{"compound": "SnHfGe₂", "space_group": "R3m", "system": "(112̄0) surface, 13.0 Å thick film", "method": "PBE", "remark": "doubtful: the cells may differ in a second way, such as a distortion that only some of them made, so their differences needn't come from the stated change", "average distance from each atom to its closest neighbor [Å]": 2.733, "slab thickness between the outermost nuclei [Å]": 8.345, "separation of the closest pair of atoms [Å]": 2.654}
{"compound": "GeSb2Se4", "space_group": "R3m", "system": "sheet, 1 layer", "method": "rev-vdW-DF2", "average distance from each atom to its closest neighbor [Å]": 2.784, "distance between the outermost atomic planes [Å]": 10.54, "cell parameter a [Å]": 3.990}
{"compound": "TiReFeCo", "space_group": "P4mm", "system": "(110) surface, 4.2 Å thick film", "method": "LDA", "average distance from each atom to its closest neighbor [Å]": 2.380, "slab thickness between the outermost nuclei [Å]": 2.431, "separation of the closest pair of atoms [Å]": 2.369}
{"compound": "beta-tin-type InSb", "space_group": "I4̄m2", "system": "(100) surface, 14.5 Å thick film", "method": "PBEsol", "average distance from each atom to its closest neighbor [Å]": 2.984, "slab thickness between the outermost nuclei [Å]": 11.99, "separation of the closest pair of atoms [Å]": 2.958}
{"compound": "vacancy-ordered double perovskite Rb₂TeCl₆", "system": "(111) surface, 18.3 Å thick film", "method": "PBE", "average distance from each atom to its closest neighbor [Å]": 2.797, "slab thickness between the outermost nuclei [Å]": 15.17, "separation of the closest pair of atoms [Å]": 2.547}
{"compound": "CoNiB₂", "space_group": "Pmn2₁", "system": "(100) surface, 8.9 Å thick film", "method": "PBEsol", "average distance from each atom to its closest neighbor [Å]": 1.922, "slab thickness between the outermost nuclei [Å]": 7.380, "separation of the closest pair of atoms [Å]": 1.773}
{"compound": "YSc₂In₂N₅", "space_group": "C2/m", "system": "(100) surface, 19.0 Å thick film", "method": "PBE", "average distance from each atom to its closest neighbor [Å]": 2.244, "slab thickness between the outermost nuclei [Å]": 17.63, "separation of the closest pair of atoms [Å]": 2.038}
{"compound": "ScInO₃", "space_group": "R3c", "system": "(112̄0) surface, 5.4 Å thick film", "method": "PBEsol", "average distance from each atom to its closest neighbor [Å]": 2.025, "slab thickness between the outermost nuclei [Å]": 4.543, "separation of the closest pair of atoms [Å]": 1.905}
{"compound": "delta-GaSe", "space_group": "P63mc", "system": "sheet, 2 layers", "method": "r²SCAN+D3(BJ)", "average distance from each atom to its closest neighbor [Å]": 2.445, "distance between the outermost atomic planes [Å]": 12.79, "mean interlayer spacing ⟨d⟩ [Å]": 8.041}
{"compound": "Sc₃Ga₂N₅", "space_group": "I4/mmm", "system": "(110) surface, 6.6 Å thick film", "method": "PBEsol", "average distance from each atom to its closest neighbor [Å]": 2.120, "slab thickness between the outermost nuclei [Å]": 4.410, "separation of the closest pair of atoms [Å]": 2.035}
{"compound": "GaSb", "system": "(110) surface, 8.6 Å thick film", "method": "PBEsol", "average distance from each atom to its closest neighbor [Å]": 2.638, "slab thickness between the outermost nuclei [Å]": 7.078, "separation of the closest pair of atoms [Å]": 2.627}
{"compound": "GaBP₂", "space_group": "R3m", "system": "(112̄0) surface, 3.5 Å thick film", "method": "r2SCAN", "average distance from each atom to its closest neighbor [Å]": 1.975, "slab thickness between the outermost nuclei [Å]": 2.478, "separation of the closest pair of atoms [Å]": 1.855}
{"compound": "MgTaNbO6", "space_group": "P42nm", "system": "(100) surface, 9.5 Å film", "method": "PBE", "average distance from each atom to its closest neighbor [Å]": 1.922, "slab thickness between the outermost nuclei [Å]": 9.319, "separation of the closest pair of atoms [Å]": 1.796}
{"compound": "trigonal Te", "space_group": "P3221", "system": "(10-11) surface, 8.4 Å film", "method": "PBE", "remark": "doubtful", "average distance from each atom to its closest neighbor [Å]": 2.850, "separation of the closest pair of atoms [Å]": 2.704}
{"compound": "CoCuGeSi", "space_group": "Pmn2₁", "system": "(010) surface, 5.6 Å thick film", "method": "PBE", "average distance from each atom to its closest neighbor [Å]": 2.349, "slab thickness between the outermost nuclei [Å]": 4.889, "separation of the closest pair of atoms [Å]": 2.261}
{"compound": "CsCl-type CsI", "system": "(110) surface, 13.2 Å thick film", "method": "PBE", "average distance from each atom to its closest neighbor [Å]": 3.988, "slab thickness between the outermost nuclei [Å]": 9.891, "separation of the closest pair of atoms [Å]": 3.966}
{"compound": "D023 ZrAl3", "space_group": "I4/mmm", "system": "(100) surface, 8.0 Å film", "method": "PBEsol", "average distance from each atom to its closest neighbor [Å]": 2.815, "slab thickness between the outermost nuclei [Å]": 6.277, "separation of the closest pair of atoms [Å]": 2.778}
{"compound": "wurtzite MgSe", "space_group": "P6₃mc", "system": "(112̄0) surface, 4.2 Å thick film", "method": "PBEsol", "average distance from each atom to its closest neighbor [Å]": 2.504, "slab thickness between the outermost nuclei [Å]": 2.451, "separation of the closest pair of atoms [Å]": 2.504}
{"compound": "TaMoC₂", "space_group": "P6̄m2", "system": "(112̄0) surface, 5.9 Å thick film", "method": "PBEsol", "average distance from each atom to its closest neighbor [Å]": 2.074, "slab thickness between the outermost nuclei [Å]": 4.321, "separation of the closest pair of atoms [Å]": 1.990}
{"compound": "WVO₄", "space_group": "Cmmm", "system": "(010) surface, 13.5 Å thick film", "method": "LDA", "average distance from each atom to its closest neighbor [Å]": 1.896, "slab thickness between the outermost nuclei [Å]": 13.19, "separation of the closest pair of atoms [Å]": 1.753}
{"compound": "MoPb2", "space_group": "P6222", "system": "(0001) surface, 15.1 Å film", "method": "PBEsol", "average distance from each atom to its closest neighbor [Å]": 2.861, "slab thickness between the outermost nuclei [Å]": 13.04, "separation of the closest pair of atoms [Å]": 2.700}
{"compound": "Mg₃Au", "space_group": "P6₃/mmc", "system": "(0001) surface, 4.3 Å thick film", "method": "PBE", "average distance from each atom to its closest neighbor [Å]": 2.769, "slab thickness between the outermost nuclei [Å]": 2.818, "separation of the closest pair of atoms [Å]": 2.721}
{"compound": "Co₂AlSi₂", "space_group": "P3̄m1", "system": "(0001) surface, 13.9 Å thick film", "method": "PBE", "average distance from each atom to its closest neighbor [Å]": 2.313, "slab thickness between the outermost nuclei [Å]": 12.35, "separation of the closest pair of atoms [Å]": 2.247}
{"compound": "In2O3", "space_group": "C2/m", "system": "(100) surface, 11.6 Å film", "method": "PBEsol", "average distance from each atom to its closest neighbor [Å]": 2.089, "slab thickness between the outermost nuclei [Å]": 10.27, "separation of the closest pair of atoms [Å]": 2.047}